DFT results

Within HSE, P at the S position (next to 1 Cu, 1 Hf and 2 Sc) in HfCuScS4 (Imma) (1-in-16 replacement) is found to have a calculated maximum gap around the Fermi energy of 0.592 eV and a calculated energy gap between occupied and unoccupied states of 0.000 eV. Within GGA-PBEsol, Sn at the Ga position in GaZnMn2 (P4/mmm) (1-in-8 replacement) is found to have a substitution energy of 0.69 eV. The neutral Zn vacancy (site 3 of 3) in Zn3CdMg2O6 (Pm) (24-atom supercell) was studied in r2SCAN+D3(BJ)-ATM, where its total magnetic moment per cell equals 2 μB and its largest local magnetic moment (spin contribution) equals 0.399 μB. The (001) surface plane of Nb2Ti (I4/mmm) (9.6 Å thick film) was studied in r2SCAN+SOC, where its surface energy equals 2.48 J/m². Within r²SCAN, ZnCd4Se5 (I-4) is found to have a volume of 27.5 A^3/atom. Within r²SCAN, the neutral Pd vacancy (site 2 of 7) in Pd7Pt5 (Cm) (in the palladium-rich limit, using a cell of 36 atoms) is found to have a formation energy of 1.08 eV. Within r2SCAN-L, Nb3Ta10 (P-1) is found to have a DOS within ~0.4 eV of EF of 1.352 states/eV per atom. Within BEEF-vdW, a (11-20) slab of PtCo3Rh (film thickness ~8 Å) is found to have a calculated E_gap of 0.00 eV. Within HSE, Cl at the Te position (site 3 of 3) in MgTe (R3m) (1-in-12 replacement) (remark: doubtful) is found to have a total magnetic moment per cell of 0.500 μB and a largest local magnetic moment (spin contribution) of 0.017 μB. Sn at the Bi position in BiAgF4 (I4_1md) (1-in-4 replacement) was studied in GGA-PBEsol (remark: doubtful), where its total magnetic moment per cell equals 0.333 μB and its largest local magnetic moment (spin contribution) equals 0.064 μB. Within sX-LDA, a (11-20) film of Ba2Pt (about 9 Å thick, with Cu for the outermost Pt) is found to have a calculated E_gap of 0.00 eV. Ni2TiSc (P4/mmm) was studied in r²SCAN, where its DOS within ~0.4 eV of EF equals 0.858 states/eV per atom. Li4Ca2MgSi2N6 (C2/m) was studied in SCAN0, where its calculated maximum gap around the Fermi energy equals 5.663 eV and its calculated energy gap between occupied and unoccupied states equals 5.663 eV. Within DD-PBE0, Bi at the Pt position in PtRb2Te2 (C2/m) (1-in-7 replacement) (remark: doubtful) is found to have a calculated maximum gap around the Fermi energy of 0.947 eV. Within HSE, the (100) surface plane of ordered Cd0.4Zn0.6S0.6Se0.4 (Imm2) (7.9 Å thick film) is found to have a CBM depth below vacuum of 3.67 eV. Within GGA-PBEsol, the (110) surface plane of L10 NiCo (P4/mmm) (8.6 Å thick film) is found to have a surface energy of 2.83 J/m². Neutral antisite Au on the In sublattice (4-fold site) in Sn3Au3CuIn2 (P3m1) (36-site supercell, all Δμ = 0 relative to the elemental phases) was studied in r²SCAN (remark: doubtful), where its formation energy equals 0.51 eV. Within MACE-MPA-0 (machine-learned potential), Zn at the Mg position in MgCaP (I4/mmm) (1-in-10 replacement) is found to have a substitution energy of 0.20 eV. Within r²SCAN, Au at the Si position (next to 4 Si and 4 Zr) in ZrSi2 (C2/c) (1-in-20 replacement) is found to have an a of 3.704 Å, a unit cell dimension b of 14.89 Å, a c of 3.672 Å, an average distance from the impurity site to the 8 nearest atoms of 2.758 Å and a relative change in mean atomic volume of 0.749 %. Within GGA-PBEsol, the (110) surface plane of ZnCo3 (P4/mmm) (3.6 Å thick film) (remark: doubtful) is found to have a spin polarisation in the vicinity of the Fermi level of -69.42 %. MgAgInSeS2 (Cm) was studied in GGA-PBEsol, where its incompressibility equals 57 GPa. Within GGA-PBEsol, the (110) surface of AgBSe2 (I-42d) (6.0 Å film) is found to have a CBM depth below vacuum of 4.03 eV. Within HSE, SnNbTi2 (Ama2) (remark: doubtful: it includes the strain energy of another functional's geometry) is found to have a formation energy per atom of -0.29 eV per atom. A (110) film of Ba2Zn (about 12 Å thick) was studied in HSE, where its DOS within ~0.2 eV of EF equals 0.838 states/eV per atom.